Relaxed structures from a DFT study of a Si vacancy near the interface of HfO2/SiO2 on Si(001)

They can include metastable forms and reference structures, such as a clean host or a free molecule. Learned potentials proposed many of the starting structures, and made any amorphous part.

A periodic cell (H4Hf33O130Si121), relaxed in r2SCAN:
288
Lattice="10.8885 0 0 0 10.8885 0 1.0762 -0.3654 37.9438" pbc="T T T"
O 2.832 2.719 0.138
O 8.293 8.102 0.19
Si 4.016 3.84 0.28
Si 9.441 9.253 0.253
Si 1.569 1.722 0.406
Si 1.983 7.034 0.361
Si 4.079 9.376 0.421
Si 7.175 6.958 0.481
Si 7.49 1.782 0.555
Si 9.156 3.562 0.6
Si 0.216 8.126 1.534
Si 2.796 0.037 1.612
Si 5.651 2.759 1.646
Si 8.457 0.002 1.707
Si 3.002 5.446 1.712
Si 5.606 8.174 1.74
Si 0.073 2.744 1.849
Si 8.273 5.366 1.789
Si 4.245 1.363 2.971
Si 9.751 6.773 2.987
Si 1.498 9.511 2.997
Si 7.006 9.554 3.043
Si 1.532 4.141 3.066
Si 4.311 6.784 3.129
Si 9.751 1.276 3.195
Si 6.896 4.082 3.161
Si 5.596 0.007 4.38
Si 2.898 2.719 4.373
Si 0.175 5.469 4.435
Si 8.371 8.141 4.364
Si 2.877 8.167 4.389
Si 8.313 2.683 4.452
Si 5.608 5.443 4.54
Si 0.221 10.812 4.496
Si 1.58 1.349 5.787
Si 6.939 1.335 5.796
Si 4.21 4.056 5.812
Si 9.7 4.073 5.782
Si 1.522 6.823 5.785
Si 7.024 6.816 5.808
Si 4.249 9.528 5.763
Si 9.699 9.465 5.798
Si 8.322 -0.046 7.119
Si 11.076 2.702 7.13
Si 2.852 5.445 7.139
Si 5.621 8.177 7.136
Si 2.912 -0.008 7.173
Si 5.583 2.694 7.158
Si 8.357 5.431 7.176
Si 11.057 8.137 7.182
Si 9.701 1.313 8.457
Si 1.517 4.083 8.516
Si 6.955 4.053 8.495
Si 4.228 6.807 8.471
Si 1.531 9.51 8.527
Si 6.982 9.516 8.527
Si 4.257 1.345 8.565
Si 9.709 6.787 8.566
Si 8.327 2.647 9.805
Si 5.569 5.436 9.811
Si 5.643 -0.015 9.907
Si 11.021 -0.041 9.869
Si 2.879 2.738 9.89
Si 11.059 5.414 9.919
Si 2.905 8.158 9.887
Si 8.332 8.157 9.913
Si 1.474 1.359 11.183
Si 9.627 4.009 11.181
Si 6.914 6.762 11.191
Si 7.021 1.338 11.277
Si 4.271 4.106 11.253
Si 1.551 6.793 11.262
Si 4.306 9.496 11.26
Si 9.66 9.538 11.318
Si 2.952 0.087 12.472
Si 8.099 5.221 12.469
Si 10.927 2.635 12.561
Si 5.82 2.89 12.55
Si 11.017 8.108 12.601
Si 2.939 5.475 12.655
Si 5.66 8.103 12.664
Si 8.297 -0.012 12.775
Si 1.456 4.032 13.762
Si 9.543 6.668 13.846
Si 1.592 9.567 13.79
Si 4.366 1.415 13.922
Si 4.387 6.716 14.115
Si 9.537 1.464 14.169
Si 6.972 9.441 14.163
Si 2.635 2.531 15.07
Si 10.826 5.189 15.084
Si 0.488 0.217 15.226
Si 3.285 8.693 15.227
Si 5.068 10.403 15.213
O 7.074 4.185 15.272
Si 6.078 5.511 15.48
Si 8.223 7.802 15.46
O 1.605 1.36 15.575
Si 8.39 3.205 15.648
O 9.735 4.147 15.788
O 7.053 6.743 15.873
H 0.708 5.932 16.109
O 3.05 3.344 16.418
H 5.348 -0.099 16.629
O 11.224 10.279 16.64
O 2.51 8.64 16.705
O 5.169 5.261 16.796
O 8.97 8.097 16.906
Si 1.313 9.35 17.566
Si 7.898 2.746 17.95
Si 2.574 3.374 17.963
O 10.011 5.914 18.016
O 1.059 3.985 18.073
O 6.417 3.408 18.172
Si 5.295 4.572 18.239
Si 9.801 7.512 18.186
O 11.251 8.226 18.235
O 2.659 1.87 18.523
O 9.256 3.454 18.57
O 7.664 1.341 18.727
O 3.783 4.188 18.706
Si 10.513 4.511 18.673
O 2.007 10.223 18.738
O 5.928 5.583 19.334
Si 2.078 0.753 19.518
O 9.011 7.781 19.609
O 0.569 1.264 19.865
O 6.699 10.072 19.915
Si 7.568 0.555 20.146
O 10.767 4.786 20.235
O 9.136 0.258 20.496
Si 6.407 5.199 20.837
O 2.95 0.625 20.865
Si 10.412 1.049 21.053
O 7.855 4.552 21.097
Si 9.22 8.022 21.206
Hf 6.032 8.817 21.262
O 7.029 1.287 21.487
O 5.31 4.161 21.467
O 6.406 6.681 21.52
O 10.399 8.974 21.57
O 3.294 5.785 21.658
Hf 9.745 4.492 21.833
O 10.076 2.445 21.884
O 4.186 8.259 21.884
O 7.879 8.605 22.03
O 9.34 6.613 22.062
O 1.585 7.721 22.135
O 2.847 3.182 22.168
Si 3.905 4.386 22.198
O 11.089 0.308 22.33
Si 3.048 7.211 22.362
O 5.449 10.294 22.517
Hf 3.142 1.069 22.778
O 11.315 4.855 23.146
Hf 0.723 9.255 23.108
Hf 7.609 6.672 23.327
O 2.615 9.981 23.266
Hf 6.6 0.911 23.42
O 4.912 1.981 23.529
O 1.6 1.85 23.74
O 6.495 5.041 23.816
Hf 10.453 1.566 23.948
O 8.421 2.015 23.935
O 3.86 4.62 23.856
O 8.884 4.899 23.942
O 3.377 7.23 24.035
O 5.912 7.648 24.049
Hf 4.481 9.228 24.089
Hf 1.86 3.863 24.176
O 11.49 7.855 24.646
Hf 10.451 6.065 24.733
O 10.653 10.627 24.718
O 8.758 7.486 24.782
O 6.246 10.214 24.825
O 3.728 0.379 25.029
Hf 7.522 3.634 24.997
Hf 5.063 5.957 24.98
O 11.005 3.106 25.251
O 6.599 1.716 25.48
O 1.4 5.512 25.47
Hf 4.563 2.23 25.681
O 2.735 3.037 25.894
O 5.608 4.043 25.925
Hf 2.186 7.352 25.997
O 3.74 8.816 25.996
O 6.718 6.306 26.321
O 3.783 6.058 26.5
O 8.622 9.793 26.496
O 9.803 6.022 26.604
Hf 6.845 -0.204 26.695
O 1.468 0.803 26.832
Hf 8.315 7.617 26.775
Hf 10.541 10.443 26.772
O 8.01 3.784 26.891
O 1.304 9.148 26.851
Hf 3.041 10.509 26.878
O 9.932 1.474 27.011
Hf 0.952 2.741 27.147
O 4.709 0.932 27.319
O 6.497 8.874 27.527
Hf 6.524 4.944 27.883
O 9.991 7.975 28.007
O 7.269 1.165 28.147
O 1.97 6.939 28.058
O 10.397 3.936 28.192
O 2.246 3.825 28.307
Hf 8.885 2.515 28.358
O 4.914 3.711 28.454
Hf 3.399 5.499 28.484
O 8.039 6.198 28.543
Hf 9.968 5.877 28.74
O 5.239 6.43 28.834
O 2.794 9.753 28.845
O 10.637 10.36 28.855
Hf 0.853 8.536 28.961
Hf 5.605 1.902 29.183
O 0.93 1.895 29.331
O 7.308 3.487 29.388
Hf 5.767 8.377 29.361
O 5.416 10.534 29.653
O 3.729 1.54 29.871
O 11.083 6.96 30.098
Hf 2.361 3.001 30.185
O 9.281 1.895 30.254
O 7.38 8.241 30.341
O 2.91 5.143 30.367
Hf 3.609 10.399 30.507
Hf 10.905 0.514 30.567
O 9.543 4.683 30.733
O 4.414 8.51 30.874
O 0.934 9.386 30.869
O 5.856 2.518 31.225
Hf 7.933 3.262 31.378
O 1.948 0.883 31.587
O 1.061 3.713 31.644
Si 7.712 8.425 31.912
Si 10.581 4.526 31.953
O 3.51 3.406 32.051
O 7.071 4.941 32.06
Hf 11.167 7.893 32.123
O 2.397 7.237 32.242
O 9.174 7.863 32.168
O 9.887 0.107 32.258
O 7.465 9.971 32.295
Hf 2.52 5.208 32.444
Si 4.834 2.618 32.498
O 7.818 1.726 32.614
O 11.237 5.841 32.611
O 6.507 7.606 32.731
O 3.204 9.858 32.688
Si 8.414 0.263 32.904
O 4.255 1.136 32.867
O 4.723 5.966 32.923
Hf 4.055 7.977 32.941
Si 2.741 0.496 32.979
O 9.764 3.612 33.057
Si 6.374 5.956 33.072
O 5.432 3.328 33.841
O 11.18 8.733 33.921
O 1.913 0.794 34.297
O 2.438 5.212 34.406
O 8.264 0.078 34.528
O 7.175 5.849 34.49
Si 9.975 3.451 34.719
O 3.414 7.63 34.801
O 11.499 2.897 35.066
O 8.78 2.52 35.245
O 9.244 7.471 35.232
O 3.477 2.54 35.323
O 9.625 4.922 35.277
Si 1.943 1.964 35.433
Si 5.104 2.799 35.365
Si 2.438 6.466 35.425
Si 10.741 8.144 35.35
Si 7.806 1.249 35.543
O 6.192 1.573 35.502
Si 8.469 6.067 35.461
O 11.818 6.992 35.711
O 5.423 3.793 36.621
O 10.784 9.216 36.603
O 1.843 1.267 36.895
O 2.855 5.888 36.89
O 8.143 0.782 37.044
O 7.839 5.994 36.959
H 10.719 3.62 37.215
H 5.81 9.587 37.159
O 4.073 7.879 37.883

A periodic cell (H4Hf33O130Si121, charge +2), relaxed in r2SCAN:
288
Lattice="10.8885 0 0 0 10.8885 0 1.0762 -0.3654 37.9438" pbc="T T T"
O 2.869 2.673 0.167
O 8.337 8.054 0.229
Si 9.474 9.215 0.246
Si 4.046 3.8 0.267
Si 2.017 6.992 0.34
Si 1.595 1.683 0.388
Si 4.122 9.337 0.407
Si 7.524 1.748 0.534
Si 7.21 6.913 0.476
Si 9.197 3.525 0.587
Si 0.255 8.085 1.534
Si 2.832 -0.006 1.603
Si 5.684 2.717 1.644
Si 3.031 5.403 1.709
Si 5.643 8.133 1.738
Si 8.486 10.853 1.701
Si 0.105 2.7 1.848
Si 8.314 5.318 1.791
Si 4.284 1.31 2.964
Si 9.798 6.724 2.984
Si 1.543 9.464 2.989
Si 7.048 9.506 3.035
Si 1.572 4.089 3.057
Si 4.349 6.737 3.117
Si 9.79 1.227 3.184
Si 6.941 4.026 3.155
Si 8.351 2.622 4.446
Si 2.938 2.668 4.37
Si 0.218 5.411 4.438
Si 2.917 8.116 4.386
Si 8.415 8.095 4.362
Si 5.637 10.839 4.38
Si 5.652 5.396 4.527
Si 0.261 10.762 4.487
Si 1.617 1.294 5.779
Si 6.998 1.259 5.792
Si 4.268 4.001 5.796
Si 9.737 4.008 5.774
Si 1.579 6.758 5.782
Si 7.072 6.757 5.796
Si 9.751 9.412 5.794
Si 4.298 9.461 5.763
Si 0.21 2.635 7.124
Si 5.652 2.641 7.13
Si 2.927 5.386 7.137
Si 5.669 8.101 7.145
Si 8.372 10.767 7.14
Si 2.954 -0.068 7.156
Si 8.398 5.372 7.169
Si 0.209 8.067 7.169
Si 4.335 1.286 8.512
Si 9.731 1.256 8.482
Si 1.563 4.028 8.475
Si 7.007 3.989 8.496
Si 4.309 6.72 8.506
Si 1.581 9.433 8.5
Si 7.054 9.399 8.546
Si 9.746 6.722 8.557
Si 8.372 2.628 9.842
Si 2.936 2.666 9.802
Si 11.054 10.745 9.841
Si 5.702 -0.083 9.861
Si 5.658 5.343 9.876
Si 11.119 5.362 9.88
Si 2.964 8.098 9.87
Si 8.364 8.012 9.983
Si 1.592 1.248 11.062
Si 9.736 3.977 11.185
Si 1.585 6.751 11.229
Si 4.38 9.444 11.218
Si 7.08 1.243 11.27
Si 4.277 4.025 11.253
Si 9.705 9.436 11.318
Si 6.99 6.583 11.363
Si 2.994 -0.007 12.425
Si 5.476 2.423 12.448
Si 11.095 2.515 12.404
Si 2.897 5.384 12.621
Si 11.123 8.086 12.626
Si 8.445 5.232 12.714
Si 5.707 8.09 12.652
Si 8.351 -0.104 12.755
Si 1.461 3.933 13.732
Si 1.624 9.587 13.783
O 7.896 4.125 13.89
Si 4.271 1.242 14.032
Si 9.761 1.342 13.972
Si 9.778 6.71 13.992
Si 4.112 6.938 13.973
Si 7.004 9.396 14.181
Si 8.879 3.288 14.98
Si 2.607 2.507 15.14
Si 10.723 4.885 15.087
Si 0.526 0.19 15.222
Si 3.22 8.785 15.291
Si 5.117 10.319 15.309
Si 8.257 7.764 15.466
Si 5.537 6.172 15.579
O 1.577 1.357 15.674
O 7.053 6.616 15.706
O 8.043 2.768 16.279
H 0.559 5.273 16.3
O 3.031 3.372 16.445
O 11.155 10.23 16.592
H 5.403 -0.137 16.705
O 2.439 8.633 16.735
O 4.955 5.571 16.906
O 8.832 8.051 16.965
Si 1.233 9.363 17.598
Si 7.821 2.874 17.909
Si 2.556 3.377 18.012
O 6.399 3.665 17.961
O 9.998 5.927 17.995
O 1.046 3.978 18.137
Si 9.727 7.504 18.237
O 11.161 8.248 18.244
Si 5.233 4.718 18.288
O 9.23 3.509 18.428
O 2.671 1.869 18.532
O 7.484 1.528 18.728
O 3.762 4.216 18.727
Si 10.486 4.532 18.699
O 1.93 10.264 18.725
O 5.876 5.694 19.376
Si 2.053 0.778 19.552
O 8.93 7.769 19.632
O 0.563 1.331 19.885
O 6.653 10.162 19.891
Si 7.504 0.658 20.126
O 10.695 4.815 20.246
O 9.097 0.382 20.354
O 2.935 0.62 20.875
Si 6.392 5.277 20.876
Si 10.355 1.11 21.037
O 7.834 4.598 21.041
Si 9.183 8.064 21.227
Hf 6.013 8.907 21.275
O 7.014 1.341 21.502
O 5.296 4.219 21.461
O 6.414 6.757 21.546
O 10.396 9 21.494
O 3.276 5.824 21.641
O 10.027 2.5 21.869
Hf 9.693 4.532 21.878
O 4.177 8.297 21.852
O 7.865 8.697 22.041
O 9.3 6.664 22.088
O 1.574 7.767 22.105
O 2.85 3.207 22.152
Si 3.886 4.43 22.198
O 10.964 0.327 22.318
Si 3.036 7.255 22.346
O 5.398 10.365 22.522
Hf 3.146 1.1 22.797
O 11.292 4.892 23.139
Hf 0.694 9.285 23.083
O 2.575 10.017 23.257
Hf 6.584 0.955 23.448
Hf 7.582 6.745 23.375
O 4.903 2.036 23.55
O 1.564 1.871 23.693
O 3.831 4.67 23.847
O 6.477 5.094 23.799
O 8.399 2.063 23.934
O 8.861 4.941 23.945
Hf 10.423 1.587 23.957
O 3.361 7.278 24.017
O 5.887 7.704 24.069
Hf 4.449 9.274 24.102
Hf 1.837 3.888 24.166
O 11.479 7.884 24.62
O 10.642 -0.239 24.715
Hf 10.437 6.099 24.74
O 8.76 7.536 24.803
O 6.234 10.249 24.821
O 3.713 0.404 25.011
Hf 7.494 3.675 25.003
Hf 5.041 5.991 24.977
O 10.995 3.133 25.241
O 6.588 1.747 25.492
O 1.388 5.54 25.459
Hf 4.551 2.257 25.702
O 2.716 3.055 25.871
O 5.584 4.075 25.904
Hf 2.167 7.38 25.988
O 3.724 8.844 25.996
O 6.72 6.313 26.305
O 3.765 6.092 26.493
O 8.608 9.819 26.506
O 9.798 6.042 26.609
Hf 6.824 -0.193 26.705
O 1.457 0.825 26.824
Hf 8.302 7.643 26.796
O 1.283 9.164 26.846
Hf 10.526 10.467 26.771
O 7.995 3.801 26.892
Hf 3.022 10.529 26.886
O 9.923 1.5 26.997
Hf 0.937 2.763 27.141
O 4.699 0.931 27.314
O 6.494 8.872 27.524
Hf 6.514 4.961 27.885
O 9.97 7.989 28.023
O 7.263 1.175 28.147
O 1.95 6.953 28.05
O 10.386 3.95 28.191
O 2.244 3.835 28.294
Hf 8.875 2.529 28.357
O 4.91 3.702 28.427
Hf 3.378 5.519 28.473
O 8.024 6.212 28.547
Hf 9.956 5.888 28.745
O 5.225 6.433 28.825
O 2.778 9.765 28.838
O 10.63 10.377 28.851
Hf 0.839 8.55 28.959
Hf 5.602 1.912 29.181
O 0.925 1.909 29.327
O 7.3 3.5 29.388
Hf 5.766 8.378 29.362
O 5.409 10.526 29.639
O 3.728 1.542 29.87
O 11.078 6.968 30.101
Hf 2.362 3.007 30.174
O 9.273 1.903 30.251
O 7.377 8.237 30.346
O 2.909 5.149 30.359
Hf 3.605 10.398 30.5
Hf 10.903 0.525 30.563
O 9.539 4.686 30.739
O 4.409 8.507 30.872
O 0.929 9.393 30.866
O 5.861 2.514 31.224
Hf 7.932 3.263 31.376
O 1.948 0.886 31.585
O 1.066 3.719 31.638
Si 7.711 8.431 31.914
O 3.516 3.412 32.043
Si 10.585 4.527 31.952
O 7.076 4.941 32.07
Hf 11.164 7.894 32.113
O 2.398 7.24 32.243
O 9.173 7.873 32.182
O 9.888 0.111 32.254
O 7.46 9.979 32.288
Hf 2.523 5.211 32.431
Si 4.834 2.618 32.491
O 7.822 1.734 32.629
O 11.238 5.843 32.612
O 6.509 7.61 32.74
O 3.207 9.859 32.685
Si 8.415 0.265 32.895
O 4.254 1.142 32.875
O 4.726 5.967 32.926
Hf 4.058 7.979 32.935
Si 2.742 0.495 32.972
O 9.781 3.604 33.062
Si 6.376 5.96 33.073
O 5.436 3.322 33.84
O 11.196 8.717 33.928
O 1.919 0.788 34.298
O 2.439 5.195 34.4
O 8.278 0.066 34.523
O 7.179 5.848 34.497
Si 9.989 3.44 34.715
O 3.421 7.62 34.807
O 11.511 2.889 35.086
O 3.49 2.528 35.347
O 8.803 2.507 35.266
O 9.637 4.908 35.286
O 9.257 7.458 35.256
Si 10.759 8.121 35.346
Si 1.955 1.954 35.427
Si 5.116 2.784 35.353
Si 2.449 6.449 35.411
Si 7.821 1.236 35.53
O 6.207 1.564 35.509
Si 8.481 6.051 35.453
O 11.834 6.976 35.737
O 5.44 3.771 36.626
O 10.8 9.194 36.612
O 1.86 1.247 36.896
O 2.876 5.856 36.879
O 8.153 0.755 37.038
O 7.86 5.964 36.964
H 5.856 9.546 37.149
H 10.777 3.603 37.218
O 4.115 7.835 37.895

A periodic cell (H4Hf33O130Si121), relaxed in r2SCAN:
288
Lattice="10.8885 0 0 0 10.8885 0 1.0762 -0.3654 37.9438" pbc="T T T"
O 2.859 2.703 0.145
O 8.324 8.084 0.202
Si 4.039 3.828 0.29
Si 9.465 9.243 0.267
Si 1.593 1.711 0.415
Si 2.005 7.028 0.37
Si 4.105 9.367 0.443
Si 7.201 6.946 0.497
Si 7.509 1.775 0.569
Si 9.181 3.553 0.616
Si 2.821 0.029 1.634
Si 0.243 8.119 1.555
Si 8.478 -0.008 1.722
Si 5.673 2.751 1.671
Si 3.023 5.437 1.722
Si 8.303 5.356 1.811
Si 5.634 8.164 1.76
Si 0.101 2.733 1.862
Si 4.269 1.349 3.003
Si 9.782 6.764 3.017
Si 1.528 9.502 3.023
Si 1.559 4.128 3.084
Si 4.336 6.772 3.145
Si 7.032 9.543 3.067
Si 9.78 1.265 3.209
Si 6.928 4.072 3.185
Si 5.626 -0.01 4.417
Si 2.923 2.711 4.403
Si 8.399 8.135 4.397
Si 2.91 8.156 4.418
Si 8.344 2.664 4.476
Si 0.209 5.452 4.465
Si 0.248 10.807 4.519
Si 5.644 5.442 4.559
Si 1.595 1.345 5.823
Si 6.984 1.308 5.832
Si 4.261 4.044 5.826
Si 9.721 4.061 5.812
Si 1.567 6.803 5.815
Si 7.047 6.818 5.849
Si 4.281 9.509 5.808
Si 9.729 9.463 5.827
Si 2.942 -0.01 7.2
Si 5.636 2.687 7.176
Si 11.081 2.692 7.178
Si 2.931 5.435 7.163
Si 8.37 5.416 7.207
Si 11.08 8.117 7.193
Si 5.661 8.176 7.212
Si 8.355 10.818 7.186
Si 9.693 1.316 8.539
Si 1.576 4.078 8.506
Si 1.553 9.488 8.526
Si 4.32 1.34 8.575
Si 6.985 4.037 8.554
Si 4.307 6.765 8.552
Si 9.716 6.783 8.581
Si 7.024 9.509 8.64
Si 11.032 -0.085 9.878
Si 2.947 2.74 9.87
Si 8.318 2.662 9.928
Si 5.633 5.377 9.946
Si 11.121 5.429 9.869
Si 2.952 8.158 9.881
Si 5.712 0.063 9.998
Si 8.341 8.073 10.026
Si 1.59 1.29 11.089
Si 9.768 4.019 11.154
Si 1.547 6.833 11.228
Si 4.371 9.483 11.235
Si 4.26 4.065 11.35
Si 6.999 6.618 11.416
Si 9.649 9.53 11.36
Si 6.954 1.486 11.51
Si 3.009 0.043 12.444
Si 11.085 2.559 12.418
Si 2.87 5.496 12.611
Si 11.112 8.183 12.628
Si 8.562 5.287 12.704
Si 5.649 8.091 12.684
Si 8.267 -0.029 12.817
Si 5.596 2.954 12.963
Si 1.494 3.974 13.716
Si 1.665 9.611 13.784
O 8.154 4.125 13.868
Si 4.273 1.291 14.004
Si 9.774 1.354 13.996
Si 9.85 6.766 14.003
Si 4.141 6.88 14.065
Si 6.944 9.377 14.219
Si 9.036 3.332 15.037
Si 2.598 2.479 15.104
Si 10.834 4.963 15.125
Si 5.715 5.49 15.132
Si 0.532 0.194 15.194
Si 3.227 8.746 15.288
Si 5.066 10.351 15.315
O 7.09 6.35 15.385
Si 8.156 7.616 15.397
O 1.525 1.391 15.701
O 8.103 2.888 16.324
H 0.715 5.389 16.305
O 3.028 3.349 16.412
O 5.245 5.136 16.649
O 11.115 10.232 16.566
H 5.361 -0.125 16.718
O 2.396 8.606 16.729
O 8.667 7.848 16.959
Si 1.175 9.332 17.545
Si 7.929 2.794 17.945
Si 2.616 3.353 17.973
O 9.996 5.847 18.028
O 6.496 3.481 18.241
O 1.114 3.962 18.173
Si 5.342 4.602 18.163
Si 9.66 7.424 18.185
O 11.064 8.226 18.168
O 2.706 1.842 18.524
O 9.332 3.397 18.531
O 7.669 1.358 18.654
O 3.845 4.187 18.651
Si 10.55 4.479 18.718
O 1.853 10.225 18.713
O 5.901 5.674 19.252
Si 2.043 0.747 19.497
O 8.922 7.711 19.629
O 0.569 1.338 19.865
O 6.693 10.09 19.869
Si 7.564 0.576 20.084
O 10.753 4.793 20.272
O 9.135 0.279 20.425
O 2.917 0.573 20.839
Si 6.385 5.25 20.756
Si 10.39 1.073 21.025
O 7.834 4.591 21.011
Si 9.182 8.015 21.207
Hf 6.018 8.842 21.224
O 7.03 1.293 21.441
O 5.294 4.209 21.395
O 6.391 6.71 21.483
O 10.372 8.968 21.527
O 3.262 5.796 21.627
Hf 9.686 4.492 21.839
O 10.032 2.453 21.869
O 4.178 8.267 21.869
O 7.85 8.628 22.027
O 2.854 3.178 22.114
O 9.311 6.622 22.086
O 1.572 7.741 22.098
Si 3.894 4.399 22.151
O 11.046 0.309 22.3
Si 3.031 7.221 22.337
O 5.424 10.311 22.483
Hf 3.13 1.072 22.739
O 11.283 4.853 23.131
Hf 0.699 9.261 23.073
O 2.589 9.989 23.246
Hf 7.567 6.684 23.322
Hf 6.588 0.919 23.382
O 4.901 1.985 23.497
O 1.581 1.86 23.688
O 3.843 4.624 23.812
O 6.468 5.043 23.792
Hf 10.435 1.571 23.927
O 8.402 2.022 23.915
O 8.854 4.897 23.93
O 3.351 7.233 24.01
O 5.881 7.649 24.044
Hf 1.843 3.87 24.144
Hf 4.459 9.237 24.063
O 11.467 7.863 24.614
Hf 10.427 6.074 24.707
O 10.641 10.636 24.7
O 8.729 7.489 24.77
O 6.235 10.221 24.79
O 3.713 0.38 25.003
Hf 7.492 3.635 24.986
Hf 5.034 5.952 24.961
O 10.997 3.1 25.231
O 1.378 5.518 25.44
O 6.579 1.718 25.454
Hf 4.542 2.223 25.655
O 2.718 3.042 25.861
O 5.58 4.041 25.904
Hf 2.162 7.356 25.973
O 3.72 8.818 25.969
O 6.701 6.301 26.303
O 3.757 6.061 26.481
O 8.609 9.798 26.478
O 9.79 6.029 26.585
Hf 6.83 -0.2 26.668
O 1.46 0.807 26.818
Hf 8.298 7.619 26.763
O 1.286 9.15 26.833
Hf 10.528 10.448 26.756
O 7.989 3.784 26.878
Hf 3.028 10.508 26.863
O 9.923 1.479 26.998
Hf 0.942 2.746 27.128
O 4.693 0.933 27.297
O 6.483 8.88 27.51
Hf 6.51 4.949 27.874
O 1.948 6.94 28.038
O 9.973 7.977 27.996
O 7.254 1.169 28.122
O 10.384 3.939 28.174
Hf 8.873 2.517 28.346
O 2.24 3.826 28.288
O 4.906 3.716 28.448
Hf 3.383 5.507 28.47
O 8.027 6.199 28.531
Hf 9.959 5.882 28.726
O 5.225 6.439 28.815
O 2.786 9.752 28.827
O 10.63 10.363 28.841
Hf 0.84 8.539 28.948
Hf 5.596 1.904 29.172
O 0.924 1.901 29.323
O 7.301 3.489 29.379
Hf 5.76 8.385 29.351
O 5.405 10.538 29.64
O 3.721 1.542 29.859
O 11.073 6.964 30.085
O 9.271 1.891 30.238
Hf 2.357 3.007 30.172
O 7.372 8.249 30.335
O 2.897 5.149 30.354
Hf 3.595 10.399 30.495
Hf 10.9 0.517 30.555
O 9.543 4.677 30.73
O 4.409 8.514 30.864
O 0.933 9.387 30.856
O 5.857 2.515 31.218
Hf 7.931 3.262 31.371
O 1.944 0.884 31.582
O 1.064 3.714 31.64
Si 10.583 4.525 31.95
Si 7.712 8.431 31.906
O 3.518 3.415 32.037
O 7.076 4.94 32.066
Hf 11.168 7.896 32.119
O 9.889 0.111 32.25
O 2.4 7.239 32.237
O 9.176 7.87 32.157
O 7.467 9.976 32.294
Hf 2.523 5.21 32.441
Si 4.836 2.621 32.494
O 7.824 1.73 32.611
O 11.24 5.844 32.6
O 6.512 7.608 32.728
O 3.202 9.861 32.679
Si 8.418 0.267 32.904
O 4.251 1.141 32.86
O 4.729 5.97 32.922
Hf 4.057 7.98 32.937
Si 2.739 0.499 32.974
O 9.777 3.612 33.061
Si 6.38 5.959 33.076
O 5.434 3.325 33.84
O 11.18 8.728 33.921
O 1.919 0.796 34.297
O 2.446 5.216 34.402
O 8.277 0.082 34.528
O 7.181 5.855 34.496
Si 9.987 3.451 34.723
O 3.419 7.633 34.797
O 11.511 2.896 35.075
O 8.793 2.52 35.249
O 9.251 7.471 35.24
O 3.488 2.538 35.328
O 9.633 4.923 35.279
Si 1.955 1.96 35.441
Si 5.115 2.796 35.369
Si 2.448 6.467 35.426
Si 10.749 8.14 35.356
Si 7.819 1.249 35.549
O 6.205 1.571 35.501
Si 8.477 6.065 35.471
O 11.826 6.987 35.71
O 5.44 3.784 36.629
O 10.8 9.207 36.614
O 1.864 1.259 36.902
O 2.871 5.895 36.891
O 7.857 5.987 36.972
O 8.156 0.785 37.052
H 10.737 3.611 37.228
H 5.836 9.582 37.182
O 4.1 7.871 37.897
